Calculated properties

Task: estimate the r2SCAN with half a core hole result for an O atom (neighbours Ga at 1.86 Å (which has 5 O), Ga at 1.90 Å (5 O), In at 2.27 Å (6 O)) in a-In–Ga–Zn–O with cation ratio In:Ga:Zn = 3:2:1 (quenched structure 8, no defects, broadening of 1 eV, energy axis shifted so the ZnO peak matches experiment) (remark: such values missed their lab check; a learned potential made the glass).
Answer: E_onset (O K-edge, σ = 0.25 Mb) 531.65 eV, centre of gravity of the oxygen K-edge X-ray absorption spectrum over 528–548 eV 539.25 eV, 1st peak energy in O K-XANES (of 4 peaks) 533.9 eV, photon energy of O K-edge absorption peak 2 of 4 535.3 eV, energy position of peak 3 of 4 in the O K-edge absorption spectrum 537.5 eV and O K-edge NEXAFS peak position (4th of 4) 547.3 eV

Q: What does LAK with a full core hole on r2SCAN geometries give for an O atom (of a hydroxyl; neighbours Ga at 1.89 Å (which has 4 O), In at 2.17 Å (5 O); H at 0.977 Å; 0.98 Å from the defect) at interstitial H (charge +1; as a hydroxyl; nearest metals Ga at 2.5 Å, Ga at 2.7 Å, In at 2.8 Å, Ga at 3.3 Å and Ga at 3.9 Å) in low-density non-crystalline InGaZnO4 (mass density 4.75 g/cm³) (broadening = 1 eV, energy calibrated to expt. ZnO peak) (remark: such values missed their lab check; a learned potential made the glass; includes a lasting rearrangement of the glass)?
A: The E_onset (O K-edge, σ = 0.25 Mb) is 533.31 eV, the centre of gravity of the oxygen K-edge X-ray absorption spectrum over 528–548 eV is 539.45 eV, the 1st peak energy in O K-XANES (of 3 peaks) is 535.9 eV, the photon energy of O K-edge absorption peak 2 of 3 is 539.0 eV and the energy position of peak 3 of 3 in the O K-edge absorption spectrum is 546.6 eV.